| crystal | system | functional | result |
|---|---|---|---|
| second TS in the oxidation of the Si-Ge linkage of the SiH(GeH$_{3}$)$_{2}$-GeH$_{3}$ SiGe cluster by anionic ClO⁻ in aqueous solution | 3 further explicit waters, etchant at 1 mol/L, multistep oxidation; at this point: Ge-O forms, Si-Ge breaks and O-Cl breaks | B3LYP-D4/C-PCM | Si-Ge distance (bond to the leaving group) 2.474 Å; magnitude of the imaginary frequency 300 cm-1 |
| second transition state for H$_{3}$PO$_{4}$-assisted hydrolysis of the Si–Ge bond in the SiGe cluster model Si(OH)$_{3}$-GeH$_{3}$ in aqueous solution | 3 further explicit waters, etchant at 1 mol/L, associative path; at this point: Si-Ge breaks and H transfer | B3LYP-D4/C-PCM | Si-Ge distance (bond to the leaving group) 2.993 Å; magnitude of the imaginary frequency 137 cm-1 |
| the second intermediate in the aqueous cleavage of the Si-Ge bond of SiH(OH)2-GeH3 (a cluster model of SiGe) by OH⁻ with N(CH3)4⁺ | 3 further explicit waters, etchant at 1 mol/L, its parts already together, associative path; at this point: with the bond broken and a new group on the center | B3LYP-D4/C-PCM | Si-Ge distance (bond to the leaving group) 4.341 Å |